Compound & Space group & Method & Remark & Top optical phonon [cm-1] \\
\hline
MgLa$_2$ZrO$_6$ & No. 146 & PBEsol & without LO-TO splitting & 689 \\
CdRhNiIn & No. 216 & PBEsol & without LO-TO splitting & 194 \\